{"formula": "Pt(MeCp)Me3 adsorbed on TiN(111), with a full layer of O in the places of the next N, and H on one O in three", "case": "adsorbed without dissociation, 1.08/nm²", "xc": "r2SCAN+rVV10", "remark": "an idealized termination", "nearest nonbonded approach of adsorbate Pt to surface H [angstrom]": 2.73, "largest change in Pt-C bond length on adsorption [angstrom]": -0.015, "maximum change in C–C bond length upon adsorption [angstrom]": 0.010}
{"formula": "Pt(MeCp)Me3 adsorbed on β-Si3N4(0001) with 6.0 OH and 6.0 NH per nm²", "case": "adsorbed without dissociation, 0.67/nm²", "xc": "r2SCAN+rVV10", "remark": "the surface is metastable, as it has a lower form", "nearest nonbonded approach of adsorbate Pt to surface H [angstrom]": 2.48, "largest change in Pt-C bond length on adsorption [angstrom]": -0.020}